ωB97M-V/SMD//B3LYP-D4 predicts that aqueous Si-O scission with the HF/H3O⁺ pair as the etchant (SiF3-OSi(OH)F2 cluster for SiO2) (3 further explicit waters, etchant at 1 mol/L, its parts already together, associative path) (remark: this method missed its lab check) has an electronic energy of the product complex relative to the separated reactants of -56.1 kJ/mol.
ωB97M-V/SMD//B3LYP-D4 gives Si–O bond cleavage in Si(OH)F2-OSiH3 (a cluster model of SiO2) by HF in aqueous solution (no further explicit waters, etchant at 1 mol/L, associative path) (remark: this method missed its lab check) an electronic energy of the product complex relative to the separated reactants of -34.0 kJ/mol.
ωB97M-V/SMD//B3LYP-D4 predicts that the aqueous cleavage of the Si-Si bond of SiF3-SiH2OH (a cluster model of silicon) by OH⁻ (3 further explicit waters, etchant at 1 mol/L, associative path) (remark: this method missed its lab check) has an electronic energy of the product complex relative to the separated reactants of -276.3 kJ/mol.
ωB97M-V/SMD//B3LYP-D4 predicts that the aqueous cleavage of the Si-O bond of Si(CF3)(OH)2-OSiH3 (a cluster model of a low-k film or a silane's monolayer) by H3PO4 (3 further explicit waters, etchant at 1 mol/L, associative path) (remark: this method missed its lab check) has an electronic energy of the product complex relative to the separated reactants of -43.2 kJ/mol.